r²SCAN+rVV10 with HSE06 band edges run on cubic TeZn, V_Zn center, Δμ at the growth limit of lowest defect ΔH_f (remark: further charges may be stable) finished: formation energy with Fermi level in mid gap = 0.21 eV
r2SCAN meta-GGA run on PbZr0.5Hf0.5O3 in Pbam, randomly mixed alloy finished: mixing energy = 0.3 meV/atom, interaction parameter = 0.006 eV per shared site, density = 9.10 g/cm³, volume above Vegard's law = 0.0 %
HSE06 hybrid DFT run on GdP5 (010) surface in P21/m, outermost layer P, subsurface P, P and P, from the bulk band edges finished: electron affinity = 4.8 eV
r2SCAN meta-GGA run on Heusler Co2MnSi in Fm-3m, dilute B solute on Si's site (remark: with a chemical potential of -1.51 eV for the replaced atom) finished: heat of solution from its element = 1.06 eV